Simulation summary

Mg5SeTe4 (I-4m2) by HSEsol -> theoretical Eg (direct) 2.945 eV
Na3BiS4 (I-43m), on the lattice of Na3SbS4 by M05-2X -> theoretical Eg (direct) 4.442 eV